Calculated properties

1. BHOC(CH3)(CHC(CH3)(O)) adsorbate on Mo(110): rev-vdW-DF2 minimum adsorbate–surface B–Mo distance 2.17 Å, minimum adsorbate–surface H–Mo distance 1.89 Å, minimum adsorbate–surface C–Mo distance 2.21 Å, minimum adsorbate–surface O–Mo distance 2.10 Å, B–H bond distance in the adsorbate 1.31 Å, B–O bond distance in the adsorbate 1.38 Å